DFT results

a single V adatom on Ti(0001) by PBEsol (remark: the program warned about an electronic state) => shortest interatomic distance to Ti at the top of the lowest hopping barrier 2.26 Å, transition-state height above the clean surface's topmost atom, for the lowest-barrier hop 1.74 Å, abs(μ$_{spin}$) on the adatom (Hirshfeld, easiest-hop saddle) 2.36 μB